With r²SCAN with a full core hole, we obtain for an O atom (neighbours Ga at 1.83 Å (which has 4 O), Ga at 1.92 Å (4 O), In at 2.06 Å (5 O); 1.38 Å from the defect) at an O vacancy (charge +2; the missing O was bonded to 1 In, 2 Ga and 1 Zn; nearest metals Ga at 2.1 Å, Ga at 2.2 Å, In at 2.5 Å, Zn at 2.8 Å and Ga at 3.7 Å) in amorphous InGaZnO4 with a low mass density of 5.53 g cm⁻³ (remark: such values missed their lab check; a learned potential made the glass) a shift of the onset of the O K-edge absorption (relative to the same atom without the defect) of 0.62 eV and a shift of the centroid of the O K-edge absorption (relative to the same atom without the defect) of 0.56 eV.